Task: estimate the r2SCAN + transition-state theory with r2SCAN vibrations result for Al on Zr's site paired with one Zr vacancy in ZrAl in Cmcm (remark: this method missed its lab check on diffusion in compounds; its lowest form is Al vacancy plus 2 × Al on Zr's site; uses lower magnetic states in which it wasn't relaxed).
Answer: lg D of the migrating defect in the [100] direction (a axis), D in cm² s⁻¹, 300 °C -18.4

Task: estimate the RPBE + transition-state theory with r2SCAN vibrations result for Si_Ni-V_Ni pair in nickel monosilicide in #62 (remark: the same calculation in r2SCAN missed its lab check on diffusion in compounds; a lower path may exist).
Answer: lg D of the migrating defect in the [100] direction (a axis), D in cm² s⁻¹, 300 °C -19.1

Q: What does r2SCAN + transition-state theory with r2SCAN vibrations give for Al_Ti-V_Ti pair in Al$_{2}$Ti in #65 (a < b setting) (remark: this method missed its lab check on diffusion in compounds; uses lower magnetic states in which it wasn't relaxed)?
A: The log10 of the defect diffusion coefficient along the c axis in cm²/s at 300 °C is -28.4.

Q: What does r2SCAN + transition-state theory with r2SCAN vibrations give for Sc_Al-V_Al pair in ScAl in #221 (remark: this method missed its lab check on diffusion in compounds; uses lower magnetic states in which it wasn't relaxed)?
A: The log10 D$_{d}$ (D$_{d}$ in cm²/s, diffusivity of the defect itself, T = 300 °C) is -17.0.

Task: estimate the PBEsol + transition-state theory with r2SCAN vibrations result for the Al vacancy on Ca-terminated C15 Al2Ca(100) (ideal cut, lowest-energy termination) (remark: the same calculation in r2SCAN missed its lab check on pure metals' adatoms; its lowest form is Ca vacancy plus Ca on Al's site; this ideal face wouldn't be stable in equilibrium).
Answer: decimal logarithm of the defect diffusivity D$_{def}$ in cm²/s at 300 °C for the faster of two mutually perpendicular directions in the surface plane -7.5, base-10 logarithm of the surface mass diffusivity δD in cm³/s for the stoichiometric crystal at 100 °C, along the faster of two orthogonal in-plane directions -24.1, base-10 logarithm of the surface mass diffusivity δD in cm³/s for the stoichiometric crystal at 300 °C, along the faster of two orthogonal in-plane directions -18.7 and base-10 logarithm of the surface mass diffusivity δD in cm³/s for the stoichiometric crystal at 400 °C, along the faster of two orthogonal in-plane directions -17.2

Task: estimate the r2SCAN + transition-state theory with r2SCAN vibrations result for the Al vacancy on Al-terminated CsCl-type OsAl(111) (ideal cut, lowest-energy termination) (remark: this method missed its lab check on pure metals' adatoms; its lowest form is Os vacancy plus Os on Al's site; this ideal face wouldn't be stable in equilibrium; uses lower magnetic states in which it wasn't relaxed).
Answer: log10[D$_{defect}$ (cm²/s)] at T = 300 °C -19.7

Q: What does r2SCAN + transition-state theory with r2SCAN vibrations give for the Si self-interstitial ($\mathrm{Si_{i}}$) in titanium disilicide in #70 (a < b < c axis setting) (remark: this method missed its lab check on diffusion in compounds; the barrier is too low for transition-state theory)?
A: The lg D of the migrating defect in the [100] direction (a axis), D in cm² s⁻¹, 300 °C is -3.3.

Task: estimate the PBEsol + transition-state theory with r2SCAN vibrations result for the Rh vacancy ($\mathrm{V_{Rh}}$) in rhodium monosilicide in #62 (remark: the same calculation in r2SCAN missed its lab check on diffusion in compounds; a lower path may exist).
Answer: log10 of the defect diffusion coefficient along the c axis in cm²/s at 300 °C -28.9

Task: estimate the r2SCAN + transition-state theory with r2SCAN vibrations result for the Pd self-interstitial ($\mathrm{Pd_{i}}$) in Pd$_{2}$Al$_{3}$ in #164 (remark: this method missed its lab check on diffusion in compounds).
Answer: log₁₀(D$_{d}$ / cm² s⁻¹) of the defect itself at 300 °C, perpendicular to the c axis -20.0

Task: estimate the r2SCAN + transition-state theory with r2SCAN vibrations result for Ni_Al-V_Al pair in Ni$_{5}$Al$_{3}$ in #65 (a < b setting) (remark: this method missed its lab check on diffusion in compounds; a lower path may exist; a lower form of the defect may exist).
Answer: log10(D$_{defect}$,b / cm² s⁻¹) at 300 °C -19.1

Task: estimate the RPBE + transition-state theory with r2SCAN vibrations result for interstitial Al in CuAl in C2/m (cell with β = 125°) (remark: the same calculation in r2SCAN missed its lab check on diffusion in compounds; its lowest form is Al on Cu's site plus Cu interstitial; the path runs obliquely to this direction).
Answer: lg D of the migrating defect in the [100] direction (a axis), D in cm² s⁻¹, 300 °C -10.2

Task: estimate the PBEsol + transition-state theory with r2SCAN vibrations result for the Ni adatom on Al/Ni-terminated D513 Ni2Al3(01-11) (ideal bulk truncation, energetically most favorable termination) (remark: the same calculation in r2SCAN missed its lab check on pure metals' adatoms; a lower form of the defect may exist; this ideal face wouldn't be stable in equilibrium).
Answer: log10[D$_{d}$ (cm²/s)] across [100] at T = 300 °C -17.3, log10 of the surface mass-transport diffusivity δD (cm³/s) at 100 °C across [100], stoichiometric crystal -52.1, log10 of the surface mass-transport diffusivity δD (cm³/s) at 300 °C across [100], stoichiometric crystal -36.9 and log10 of the surface mass-transport diffusivity δD (cm³/s) at 400 °C across [100], stoichiometric crystal -32.7

Task: estimate the PBEsol + transition-state theory with r2SCAN vibrations result for a vacant Zr site on the Si/Zr-terminated (111) facet of ZrSi (structure type CrB) (ideal bulk truncation, energetically most favorable termination) (remark: the same calculation in r2SCAN missed its lab check on pure metals' adatoms; the path runs obliquely to this direction).
Answer: log10 of the surface-defect hopping diffusivity in cm²/s at 300 °C, parallel to [1$\bar{1}$0] -26.7, base-10 logarithm of the surface mass-transport coefficient δD in cm³ s⁻¹ in the [1$\bar{1}$0] direction at 100 °C, stoichiometric material -64.4, base-10 logarithm of the surface mass-transport coefficient δD in cm³ s⁻¹ in the [1$\bar{1}$0] direction at 300 °C, stoichiometric material -45.6 and base-10 logarithm of the surface mass-transport coefficient δD in cm³ s⁻¹ in the [1$\bar{1}$0] direction at 400 °C, stoichiometric material -40.4

Q: What does r2SCAN + transition-state theory with r2SCAN vibrations give for Ir_Si-V_Si pair in iridium monosilicide in #62 (remark: this method missed its lab check on diffusion in compounds; the perfect crystal would probably distort at 0 K; a lower path may exist; the crystal distorts easily, so it may depend on the cell)?
A: The lg D of the migrating defect in the [100] direction (a axis), D in cm² s⁻¹, 300 °C is -16.5.

Q: What does PBEsol + transition-state theory with r2SCAN vibrations give for a vacancy on the bcc Mo(111) surface (ideal truncation of the bulk crystal) (remark: the same calculation in r2SCAN missed its lab check on pure metals' adatoms; this ideal face wouldn't be stable in equilibrium)?
A: The log10[D$_{defect}$ (cm²/s)] at T = 300 °C is -14.8, the lg(δD_s) for surface mass transport (δD_s in cm³/s, 100 °C) is -38.3, the lg(δD_s) for surface mass transport (δD_s in cm³/s, 300 °C) is -28.0 and the lg(δD_s) for surface mass transport (δD_s in cm³/s, 400 °C) is -25.1.